First-principles data

At the DFT-PBEsol level, Zr substituting for Al at the Σ5 (310)[001] symmetric tilt grain boundary in CsCl-type NiAl (one solute atom per 0.78 nm²) (remark: not checked against measurements) shows an energy of the solute at its most stable segregation site minus that on a substitutional site in bulk NiAl of -0.89 eV.